Simulation summary

Within r2SCANh, MgCd4Te5 in I-4m2 (-3% biaxial strain in the (001) plane, other dimensions held) is found to have a computed electronic band gap of 2.2 eV.

Within DFT (PBEsol), HgZn3Se2Te2 in R3m (-1% uniaxial strain along [1-100]) is found to have a computed electronic band gap of 0.0 eV.

NbCoSi in No. 189 was studied in AM05, where its computed electronic band gap equals 0.0 eV.

Within r2SCANh, In7P4Sb3 in No. 160 is found to have a computed electronic band gap of 0.0 eV.

SiC (silicon carbide) in No. 187 (-0.5% uniaxial strain parallel to [11-20]) was studied in HSE06 hybrid DFT, where its computed electronic band gap equals 2.6 eV. As measured, unstrained SiC (6H, P63mc) has a band gap of 3.0 eV (298 K).

chalcopyrite beryllium silicon nitride in No. 122 (under an applied pressure of 2.5 GPa) was studied in DFT (PBEsol), where its computed electronic band gap equals 3.4 eV.

ordered Ca3Mg0.5Cd1.5Ga in No. 107 was studied in HSE06 hybrid DFT, where its computed electronic band gap equals 0.0 eV.

Within SCAN+rVV10, MgSc2SnO6 in R3 (at 8 GPa) is found to have a computed electronic band gap of 4.8 eV.

Within HSE06 hybrid DFT, Sr2AgAuAsPO8 in Amm2 is found to have a computed electronic band gap of 2.5 eV.

Ge4SSe2Te in R3m was studied in HSE06 hybrid DFT, where its computed electronic band gap equals 0.6 eV.

SiTe (silicon monotelluride) in No. 36 (ε_biax = -3% in the (010) plane) was studied in rVV10 (remark: doubtful: the gap is so narrow that the bands may be crossed or inverted), where its computed electronic band gap equals 0.0 eV. In experiments on unstrained SiTe (amorphous), the optical gap is 1.24 eV (mobility edge to mobility edge transition, pump-probe reflectivity).

Within HISS, CrB-type vanadium monoboride (-0.8% uniaxial strain parallel to [010]) is found to have a computed electronic band gap of 0.0 eV. Experiment gives unstrained VB (Cmcm) a band gap of 0 eV (metallic, no gap).

Sn2GeSi in P3m1 (-0.75% biaxial strain in the (11-20) plane) was studied in DFT (PBEsol), where its computed electronic band gap equals 0.0 eV.

tetragonal PbTiO3 in P4mm (-1% biaxial strain in the (110) plane) was studied in TPSSh, where its computed electronic band gap equals 2.6 eV.

Within B1WC, ordered Cd0.75Zn0.25Te in No. 25 is found to have a computed electronic band gap of 1.5 eV.

Within HISS, CaSn2 in No. 11 is found to have a computed electronic band gap of 0.0 eV.